DFT results

Task: estimate the r2SCAN+rVV10 result for TlBiSnCl6 (space group P42nm).
Answer: field gradient Vzz (Tl) -1.79 ×10²¹ V/m², field gradient's asymmetry (Tl) 0.87, field gradient Vzz (Bi) -8.26 ×10²¹ V/m², field gradient's asymmetry (Bi) 0.86, quadrupole coupling size (Bi) 84.3 MHz and highest NQR line (Bi) 13.2 MHz

Q: What does DFT-r2SCAN give for thiospinel Co2FeS4?
A: The field gradient Vzz (Co) is -2.15 ×10²¹ V/m², the field gradient's asymmetry (Co) is 0.10, the quadrupole coupling size (Co) is 21.8 MHz, the highest NQR line (Co) is 4.66 MHz, the field gradient Vzz (Fe) is 13.3 ×10²¹ V/m² and the field gradient's asymmetry (Fe) is 0.00.

Q: What does DFT-r2SCAN give for MgMnAl9 (space group P63/mmc)?
A: The field gradient Vzz (Mg) is -0.28 ×10²¹ V/m², the field gradient's asymmetry (Mg) is 0.00, the quadrupole coupling size (Mg) is 1.33 MHz, the highest NQR line (Mg) is 0.399 MHz, the field gradient Vzz (Mn) is -2.83 ×10²¹ V/m² and the field gradient's asymmetry (Mn) is 0.00.

Q: What does r2SCAN+rVV10 give for C24H32N8O6S2 (space group P-1)?
A: The field gradient Vzz (S) is 2.37 ×10²¹ V/m², the field gradient's asymmetry (S) is 0.81, the quadrupole coupling size (S) is 3.97 MHz and the highest NQR line (S) is 2.20 MHz.